Calculated properties

tetragonal ordered Hf0.5Zr0.5Os (space group P4/mmm)
functional: the Boltzmann equation for a metal (on r²SCAN's electron-phonon coupling, with PBEsol's spin-orbit correction)
mean free path of electrons at 300 K in r2SCAN, with any correction for spin-orbit coupling: 60.8 nm
phonon-limited resistivity at 300 K in r2SCAN, with any correction for spin-orbit coupling: 5.26 μΩ cm
resistivity at 300 K of a square wire 8 nm wide in r2SCAN, with any correction for spin-orbit coupling: 35.2 μΩ cm
Drude lifetime of the electrons at 300 K in r2SCAN, with any correction for spin-orbit coupling: 60.6 fs
ratio of the highest to the lowest resistivity by direction in r2SCAN, with any correction for spin-orbit coupling: 1.04
phonon-limited resistivity at 300 K along the best direction in r2SCAN, with any correction for spin-orbit coupling: 5.20 μΩ cm

tetragonal ScSbSe (space group P4/nmm)
functional: the Boltzmann equation for a metal (on r²SCAN's electron-phonon coupling, with PBEsol's spin-orbit correction)
mean free path of electrons at 300 K in r2SCAN, with any correction for spin-orbit coupling: 9.7 nm
phonon-limited resistivity at 300 K in r2SCAN, with any correction for spin-orbit coupling: 17.35 μΩ cm
resistivity at 300 K of a square wire 8 nm wide in r2SCAN, with any correction for spin-orbit coupling: 25.0 μΩ cm
Drude lifetime of the electrons at 300 K in r2SCAN, with any correction for spin-orbit coupling: 11.4 fs
ratio of the highest to the lowest resistivity by direction in r2SCAN, with any correction for spin-orbit coupling: 18.90
phonon-limited resistivity at 300 K along the best direction in r2SCAN, with any correction for spin-orbit coupling: 11.87 μΩ cm

fcc copper
functional: phonons alone in r²SCAN, at 300 K
mean free path of electrons at 300 K in r2SCAN, with any correction for spin-orbit coupling: 40.1 nm
phonon-limited resistivity at 300 K: 1.69 μΩ cm
measured: resistivity = 1.7 μΩ cm (fcc, 293 K)

tetragonal scandium thallium oxide (Sc5Tl2O2) (space group P4/mmm)
functional: the Boltzmann equation for a metal (on r²SCAN's electron-phonon coupling, with PBEsol's spin-orbit correction)
mean free path of electrons at 300 K in r2SCAN, with any correction for spin-orbit coupling: 7.6 nm
phonon-limited resistivity at 300 K: 47.64 μΩ cm
resistivity at 300 K of a square wire 8 nm wide in r2SCAN, with any correction for spin-orbit coupling: 52.5 μΩ cm
Drude lifetime of the electrons at 300 K in r2SCAN, with any correction for spin-orbit coupling: 25.9 fs
ratio of the highest to the lowest resistivity by direction in r2SCAN, with any correction for spin-orbit coupling: 6.39
phonon-limited resistivity at 300 K along the best direction in r2SCAN, with any correction for spin-orbit coupling: 34.25 μΩ cm

La3Ni4P4 (space group Immm)
functional: phonons alone in r²SCAN, at 300 K
mean free path of electrons at 300 K in r2SCAN, with any correction for spin-orbit coupling: 2.8 nm
phonon-limited resistivity at 300 K in r2SCAN, with any correction for spin-orbit coupling: 136.46 μΩ cm

CoNiSi4 (space group R-3m)
functional: phonons alone in r²SCAN, at 300 K
mean free path of electrons at 300 K in r2SCAN, with any correction for spin-orbit coupling: 23.8 nm
phonon-limited resistivity at 300 K: 6.42 μΩ cm

α-divanadium carbide
functional: phonons alone in r²SCAN, at 300 K
mean free path of electrons at 300 K in r2SCAN, with any correction for spin-orbit coupling: 4.4 nm
phonon-limited resistivity at 300 K: 49.98 μΩ cm

YSc2Al9 (space group P-3m1)
functional: phonons alone in r²SCAN, at 300 K
mean free path of electrons at 300 K in r2SCAN, with any correction for spin-orbit coupling: 20.4 nm
phonon-limited resistivity at 300 K: 7.40 μΩ cm

NbW7 (space group P4/mmm)
functional: the Boltzmann equation for a metal (on r²SCAN's electron-phonon coupling, with PBEsol's spin-orbit correction)
mean free path of electrons at 300 K in r2SCAN, with any correction for spin-orbit coupling: 24.3 nm
phonon-limited resistivity at 300 K in r2SCAN, with any correction for spin-orbit coupling: 6.44 μΩ cm
resistivity at 300 K of a square wire 8 nm wide in r2SCAN, with any correction for spin-orbit coupling: 24.0 μΩ cm
Drude lifetime of the electrons at 300 K in r2SCAN, with any correction for spin-orbit coupling: 22.8 fs
ratio of the highest to the lowest resistivity by direction in r2SCAN, with any correction for spin-orbit coupling: 1.00
phonon-limited resistivity at 300 K along the best direction in r2SCAN, with any correction for spin-orbit coupling: 6.44 μΩ cm

hexagonal WC (space group P-6m2)
functional: the Boltzmann equation for a metal (on r²SCAN's electron-phonon coupling, with PBEsol's spin-orbit correction)
mean free path of electrons at 300 K in r2SCAN, with any correction for spin-orbit coupling: 23.6 nm
phonon-limited resistivity at 300 K: 15.07 μΩ cm
resistivity at 300 K of a square wire 8 nm wide in r2SCAN, with any correction for spin-orbit coupling: 44.6 μΩ cm
Drude lifetime of the electrons at 300 K in r2SCAN, with any correction for spin-orbit coupling: 39.5 fs
ratio of the highest to the lowest resistivity by direction in r2SCAN, with any correction for spin-orbit coupling: 1.07
phonon-limited resistivity at 300 K along the best direction in r2SCAN, with any correction for spin-orbit coupling: 14.41 μΩ cm
measured: resistivity = 19.2 μΩ cm (printed as conductivity)

Hf3ZrN4 (space group P63/mmc)
functional: the Boltzmann equation for a metal (on r²SCAN's electron-phonon coupling, with PBEsol's spin-orbit correction)
mean free path of electrons at 300 K in r2SCAN, with any correction for spin-orbit coupling: 4.8 nm
phonon-limited resistivity at 300 K in r2SCAN, with any correction for spin-orbit coupling: 47.21 μΩ cm
resistivity at 300 K of a square wire 8 nm wide in r2SCAN, with any correction for spin-orbit coupling: 46.1 μΩ cm
Drude lifetime of the electrons at 300 K in r2SCAN, with any correction for spin-orbit coupling: 6.7 fs
ratio of the highest to the lowest resistivity by direction: 1.85
phonon-limited resistivity at 300 K along the best direction: 32.73 μΩ cm

GaZr3N2 (space group P63/mmc)
functional: phonons alone in r²SCAN, at 300 K
mean free path of electrons at 300 K in r2SCAN, with any correction for spin-orbit coupling: 3.3 nm
phonon-limited resistivity at 300 K: 67.59 μΩ cm

Sc4Sb3Se (space group Cmmm)
functional: the Boltzmann equation for a metal (on r²SCAN's electron-phonon coupling, with PBEsol's spin-orbit correction)
mean free path of electrons at 300 K in r2SCAN, with any correction for spin-orbit coupling: 11.5 nm
phonon-limited resistivity at 300 K in r2SCAN, with any correction for spin-orbit coupling: 22.50 μΩ cm
resistivity at 300 K of a square wire 8 nm wide in r2SCAN, with any correction for spin-orbit coupling: 38.4 μΩ cm
Drude lifetime of the electrons at 300 K in r2SCAN, with any correction for spin-orbit coupling: 18.2 fs
ratio of the highest to the lowest resistivity by direction in r2SCAN, with any correction for spin-orbit coupling: 1.07
phonon-limited resistivity at 300 K along the best direction in r2SCAN, with any correction for spin-orbit coupling: 21.56 μΩ cm

orthorhombic Li-Cu-Sn compound LiCu2Sn (space group Pmmn)
functional: the Boltzmann equation for a metal (on r²SCAN's electron-phonon coupling, with PBEsol's spin-orbit correction)
mean free path of electrons at 300 K in r2SCAN, with any correction for spin-orbit coupling: 11.6 nm
phonon-limited resistivity at 300 K: 10.59 μΩ cm
resistivity at 300 K of a square wire 8 nm wide in r2SCAN, with any correction for spin-orbit coupling: 20.3 μΩ cm
Drude lifetime of the electrons at 300 K in r2SCAN, with any correction for spin-orbit coupling: 10.3 fs
ratio of the highest to the lowest resistivity by direction in r2SCAN, with any correction for spin-orbit coupling: 1.49
phonon-limited resistivity at 300 K along the best direction in r2SCAN, with any correction for spin-orbit coupling: 8.48 μΩ cm

orthorhombic scandium zirconium nitride (Sc2ZrN2) (space group Immm)
functional: phonons alone in r²SCAN, at 300 K
mean free path of electrons at 300 K in r2SCAN, with any correction for spin-orbit coupling: 5.1 nm
phonon-limited resistivity at 300 K in r2SCAN, with any correction for spin-orbit coupling: 27.55 μΩ cm